{"compound": "Bi₂GeTe₄", "space_group": "R3̄m, no. 166", "method": "r2SCAN with spin-orbit coupling", "E_inv (r2SCAN, negative for inverted bands) [eV]": -0.03}
{"compound": "ScPtBi", "space_group": "F4̄3m, no. 216", "method": "r2SCAN with spin-orbit coupling", "E_inv (r2SCAN, negative for inverted bands) [eV]": -0.57}
{"compound": "Ga₈BiAs₇", "space_group": "F4̄3m, no. 216", "method": "r2SCAN with spin-orbit coupling", "E_inv (r2SCAN, negative for inverted bands) [eV]": 0.01}
{"compound": "ordered GaSb₀.₁₂₅As₀.₈₇₅", "space_group": "P4̄2m, no. 111", "method": "r2SCAN with spin-orbit coupling", "E_inv (r2SCAN, negative for inverted bands) [eV]": 0.68}
{"compound": "Sb₃Se₂S", "space_group": "P3̄m1, no. 164", "method": "r2SCAN with spin-orbit coupling", "E_inv (r2SCAN, negative for inverted bands) [eV]": -0.38}
{"compound": "Ca3Mg4Sn4", "space_group": "Immm", "method": "r2SCAN with spin-orbit coupling", "E_inv (r2SCAN, negative for inverted bands) [eV]": -0.32}
{"compound": "Ba5Bi2O2", "space_group": "P4/mmm", "method": "r2SCAN with spin-orbit coupling", "E_inv (r2SCAN, negative for inverted bands) [eV]": 0.01}
{"compound": "Bi₈Te₃", "space_group": "R3̄m, no. 166", "method": "r2SCAN with spin-orbit coupling", "E_inv (r2SCAN, negative for inverted bands) [eV]": -0.80}
{"compound": "chalcopyrite cadmium tin arsenide", "method": "r2SCAN with spin-orbit coupling", "E_inv (r2SCAN, negative for inverted bands) [eV]": -0.09}
{"compound": "TiP-type zirconium monoarsenide", "method": "r2SCAN with spin-orbit coupling", "E_inv (r2SCAN, negative for inverted bands) [eV]": -2.09}
{"compound": "AgIn5Te4S4", "space_group": "P-42m", "method": "r2SCAN with spin-orbit coupling", "E_inv (r2SCAN, negative for inverted bands) [eV]": 0.61}
{"compound": "ordered ScMg₀.₅Hg₀.₅", "space_group": "Fm3̄m, no. 225", "method": "r2SCAN with spin-orbit coupling", "E_inv (r2SCAN, negative for inverted bands) [eV]": -0.32}